| Compound | Space group | Case | Method | Remark | Result |
|---|---|---|---|---|---|
| GaPtZr | P-62m | - | TASK | not checked against measurements; the lattice has imaginary phonons at 295 K in one or more functionals | ballistic conductance per area (across the (0001) plane) 0.528 ×10¹⁵ S/m²; ballistic conductance per area (across the (10-10) plane) 0.0616 ×10¹⁵ S/m²; ballistic conductance per area (across the (11-20) plane) 0.0611 ×10¹⁵ S/m²; ballistic conductance per area (across the (10-11) plane) 0.456 ×10¹⁵ S/m²; ballistic conductance per area (mean over all planes) 0.270 ×10¹⁵ S/m² |
| Mg3Pt | P63cm | r2SCAN structure | r²SCAN | - | ballistic conductance per area (across the (0001) plane) 0.524 ×10¹⁵ S/m²; ballistic conductance per area (across the (10-10) plane) 0.498 ×10¹⁵ S/m²; ballistic conductance per area (across the (11-20) plane) 0.509 ×10¹⁵ S/m²; ballistic conductance per area (across the (10-11) plane) 0.537 ×10¹⁵ S/m² |
| monoclinic CoGe | - | - | TASK | not checked against measurements | ballistic conductance per area (across the (001) plane) 0.433 ×10¹⁵ S/m²; ballistic conductance per area (across the (100) plane) 0.344 ×10¹⁵ S/m²; ballistic conductance per area (across the (010) plane) 0.945 ×10¹⁵ S/m²; ballistic conductance per area (across the (110) plane) 0.906 ×10¹⁵ S/m²; ballistic conductance per area (across the (101) plane) 0.419 ×10¹⁵ S/m²; ballistic conductance per area (across the (011) plane) 0.834 ×10¹⁵ S/m² |
| CaAg2 | Imma | - | TASK | not checked against measurements | ballistic conductance per area (across the (001) plane) 0.476 ×10¹⁵ S/m²; ballistic conductance per area (across the (100) plane) 0.540 ×10¹⁵ S/m²; ballistic conductance per area (across the (010) plane) 0.413 ×10¹⁵ S/m²; ballistic conductance per area (across the (110) plane) 0.535 ×10¹⁵ S/m²; ballistic conductance per area (across the (101) plane) 0.535 ×10¹⁵ S/m²; ballistic conductance per area (across the (011) plane) 0.440 ×10¹⁵ S/m² |
| Ti2Ni-type Mg2Pd | - | r2SCAN-relaxed structure | LAK | - | ballistic conductance per area (across the (001) plane) 0.439 ×10¹⁵ S/m²; ballistic conductance per area (across the (110) plane) 0.448 ×10¹⁵ S/m²; ballistic conductance per area (across the (111) plane) 0.441 ×10¹⁵ S/m² |